DFT results

With dielectric-dependent r²SCAN hybrid on r²SCAN geometries, we obtain for Mg_Si at the 30° Shockley partial in elemental silicon in Fd-3m (Burgers vector 1/6⟨112⟩, line along ⟨110⟩, glide plane (111), core structure: glide set, with its core atoms paired along the line, one defect per 15.4 Å of line) (remark: the same calculation in r2SCAN missed its lab check) a binding energy to the dislocation (positive = attractive) for a mid-gap Fermi level, charge state 0 at the core and -1 in the bulk of 0.99 eV.
With DD-PBE0 on HSE06 geometries, we obtain for N replacing O next to a vacancy on the O sublattice in monoclinic zirconium(IV) oxide (charge 0, spin 1/2, on the O site with 4 Zr at a mean 2.21 Å and the O site with 3 Zr at a mean 2.09 Å, about C1 symmetry, nucleus: Zr with 6 O at 2.04 to 2.27 Å, with the most spin) (remark: not checked against measurements) a CQ(⁹¹Zr) of -52.3 MHz.
With r²SCAN + Landauer transport, we obtain for the Σ3 (111) symmetric tilt grain boundary about the [1-10] axis in CsCl-type NiAl, with Mn substituting for Al (1.76 solute atoms per nm²) (remark: this method missed its lab check on pure metals' clean boundaries; what a magnetic solute adds depends strongly on the functional; may not be converged) a ΔRA relative to the clean boundary of 0.119 fΩ m², an AR of 0.819 fΩ m², a mean reflection coefficient for electrons of 46.9 % and a Landauer G/A of 0.5733 ×10¹⁵ S/m².
With PBE0-D3(BJ)//ωB97X-D3(BJ), we obtain for the gas-phase dissociative electron attachment e⁻ + nPrCHO → nPr⁻ + HCO (parent molecule: butanal) (remark: not checked against measurements) a 0 K thermochemical limit for the reaction of 3.66 eV.
With rev-vdW-DF2, we obtain for the band of the Si-H stretch of SiH bonded to two Ge and Si (mixed with the Si-H stretch of SiH bonded to three Ge; 2 modes per cell) at the reacting site before the step Si-H* + Hf(NMe2)4 → Si-Hf(NMe2)3* + HNMe2 on hydrogen-covered (100) face of Si0.5Ge0.5 (2×1 phase, one H bound to each dimer atom) (1.2 nm² cell) (remark: one random arrangement of the alloy) a d_avg of the bonds involved in the stretching mode of 1.505 Å.
Calculations on iPrOH adsorbed on fluorinated α-Al2O3(0001), with 15.3 bridging F per nm² (coverage 0.73 per nm², intact) with HSE06-D3//r²SCAN+rVV10 (remark: not checked against measurements) yield an electronic adsorption energy ΔE_ads, exothermic negative of -0.35 eV.
With harmonic transition-state theory on rev-vdW-DF2, we obtain for the reaction SiBr2Cl* → SiBr2* + Cl* on Si-terminated ZrSi2(021) (axes c < a < b) (remark: this method missed its lab check on barriers; the saddle has no imaginary mode on a rigid slab; the surface itself rearranges) a lg(k_fwd/s⁻¹) at 200 °C of 7.8, a lg(k_fwd/s⁻¹) at 300 °C of 8.6, a lg(k_fwd/s⁻¹) at 400 °C of 9.2 and a log10 of the backward rate constant in site⁻¹ s⁻¹ at 300 °C and unit coverages of 2.3.
Calculations on the reaction CH3CHCHC* → CH2CHCHC* + H* on Al/Sc-terminated Al3Sc(111) with r²SCAN+rVV10//rev-vdW-DF2 (remark: the same calculation in rev-vdW-DF2 missed its lab check) yield a barrier height from the adsorbed reactant to the transition state of 0.82 eV.
With one-shot HSE06 on r²SCAN+rVV10 orbitals and geometries, we obtain for a free-standing (111) film of 5 cation layers cut from cubic (Fm-3m) HfO2 (at -3% biaxial strain, bare, held to its symmetry) (remark: not checked against measurements; keeps its phase only while its symmetry is held) a surface energy γ (mean of both faces, relative to the equally strained crystal) of 0.66 J/m^2 and a total energy referenced to the zero-strain bulk monoclinic phase (space group P21/c) of 474.7 meV per cation.
Calculations on an ordered monolayer of the thiol C6H5F9S (R-SH → RS* + ½ H2, R = 1H,1H,2H,2H-perfluorohexyl) on bare W(110) (2.83 molecules per nm², 1 per cell) with rev-vdW-DF2 yield a count of tail torsion angles in the gauche state of 0 per cell, an average number of bonds to the surface of 3 per molecule and an average S(molecule)–W(surface) bond distance of 2.44 Å.
With DFT (r2SCAN), we obtain for ZnO (wurtzite), Be content 25% of cation sites ((0001) film at +3% biaxial strain, one quasi-random Zn36Be12O48 cell) (remark: not checked against measurements) a static dielectric constant perpendicular to c at fixed strain of 10.02 and a static dielectric tensor component ε33 at fixed strain of 10.44.
Calculations on single-atom F adsorbate on the Co(0001) facet with detailed balance with unit sticking on r²SCAN+rVV10//rev-vdW-DF2 (remark: the same calculation in rev-vdW-DF2 missed its lab check on binding energies) yield a log10 of the desorption rate constant in s⁻¹ at 200 °C of -33.6, a log10 of the desorption rate constant in s⁻¹ at 300 °C of -25.2 and a log10 of the desorption rate constant in s⁻¹ at 400 °C of -19.3.